Computed values

Q: What does r2SCAN+rVV10 give for Cu2ReCl6 in R-3?
A: The formation energy is -0.80 eV per atom.

Q: What does DFT (r2SCAN) give for Y₃Ni₂Rh₇ in R3̄m, #166?
A: The states at the Fermi level per eV per atom of its element (Y 4d) is 0.28, the states at the Fermi level per eV per atom of its element (Ni 3d) is 0.88 and the states at the Fermi level per eV per atom of its element (Rh 4d) is 0.81.

Task: estimate the DFT (r2SCAN) result for SrMn₃Ge₂ in P6₃/mmc, #194.
Answer: permittivity at 633 nm (ε1) 5.3 and permittivity at 633 nm (ε2) 12

Task: estimate the DFT (r2SCAN) result for TiV₄Fe₅ in P4/mmm, #123.
Answer: elastic constant (C11) 236 GPa, elastic constant (C12) 56.4 GPa, elastic constant (C13) 55.7 GPa, elastic constant (C33) 236 GPa, elastic constant (C44) 91.9 GPa and elastic constant (C66) 91.6 GPa